| compound | symmetry | system | method | remark | result |
|---|---|---|---|---|---|
| monoclinic HfO2 | P21/c | vacancy of Hf next to interstitial H, net spin 1 μB at charge 0 and 0 μB at charge -1 | HISS | such barriers missed their lab check, and real ones can be far lower | classical electron capture barrier at charge 0 from the configuration coordinate diagram 1.18 eV; Marcus barrier for electron capture in charge state 0 1.04 eV |
| α-cristobalite SiO2(101) surface with 4.9 single silanol groups per nm² | - | gain peak (mostly the O-H stretch of OH bonded to C and Hf) in the infrared difference spectrum (after less before, reacting groups only, field normal to the surface, 20 cm-1 line width) of the step O-HfCl3* + glycol → O-HfCl2(OCH2CH2OH)* + HCl (earlier: HfCl4 binds at O-H and loses Cl as HCl), 1.6 nm² supercell | r2SCAN+rVV10 | such values missed their lab check in r2SCAN+rVV10; the product may have lower forms | harmonic frequency ω 3759 1/cm |
| α-Al2O3 | - | C_O–Ga_Al complex, charge state +2 | r2SCAN | such values missed their lab check | ΔEB(O 1s) w.r.t. perfect bulk (initial-state approx., 1 atom, 2.1 Å from defect center) 2.90 eV; ΔEB(O 1s) w.r.t. perfect bulk (initial-state approx., 1 atom, 2.2 Å from defect center) 2.88 eV; initial-state O 1s core-level binding-energy shift relative to the perfect crystal (single atom 2.4 Å from the defect center, lower value of the 2 inequivalent sites at that distance) 0.48 eV; initial-state ΔEB(O 1s) w.r.t. perfect crystal (one atom at r = 2.4 Å from defect center, higher-valued of 2 site types at this r) 0.59 eV; ΔEB(O 1s) w.r.t. perfect bulk (initial-state approx., 1 atom, 2.5 Å from defect center) 0.78 eV; ΔEB(O 1s) w.r.t. perfect bulk (initial-state approx., 1 atom, 2.6 Å from defect center) 0.67 eV |
| BN | F-43m | Mg on B's site, charge +1, spin 1, about C3v symmetry | PBEsol on HSE06 geometries | probably depends on the cell's size | total net spin on boron atoms 0.09 electrons; total net spin on magnesium atoms 0.04 electrons; total net spin on nitrogen atoms 1.88 electrons |